amorphous InGaZnO4 of low density (4.75 g/cm³), O atom (bonded to 1 In, 1 Ga and 1 Zn at 1.85 to 2.11 Å), defect-free, quenched sample 1 by r2SCAN meta-GGA (remark: such values missed their lab check; a learned potential made the glass) -> C_Q(¹⁷O) 5.85 MHz, asymmetry parameter η of the electric field gradient tensor 0.55
aqueous [MoO3(C6H4NO2)(H2O)]⁻ ion, distorted octahedral, singlet, ligand bound by 1 carboxyl O and 1 ring N; ligand, in any protonation state: picolinate by B3LYP-D4/C-PCM with no outer waters -> distance from the Mo center to the coordinated carboxyl oxygen 2.164 Å, Mo-N(ring) coordination bond length 2.340 Å, shortest bond length from Mo to oxo 1.735 Å, longest bond length from Mo to oxo 1.745 Å, r(Mo–O_water) 2.455 Å
gaseous VO2F, name: fluorodioxovanadium by ωB97X-D3(BJ) -> Hirshfeld charge on V 0.86 e, net charge on each O atom from Hirshfeld population analysis -0.31 e, Hirshfeld charge on F -0.25 e
FSG dielectric (SiOF) with [F] = 7 at.% (Si36F8O68), reaction Si-F + HCl → Si-Cl + HF of one molecule with one Si-F bond, at one 1.58 Å bond selected for a low transition-state energy, attacked Si coordinated by F (1.58 Å) and three O (1.61, 1.61 and 1.61 Å), leaving F by 1 Si by transition-state theory on r²SCAN+rVV10 (remark: not checked against measurements; the glass is a bond-switching model; may be several orders of magnitude too high; no tunnelling or back reaction) -> base-10 logarithm of the unimolecular rate constant in s⁻¹ for reaction of the pre-reactive complex at 25 °C -18.4, lg r at 25 °C (reaction frequency r per bond in s⁻¹, gas uptake equilibrated at 1 bar) -19.0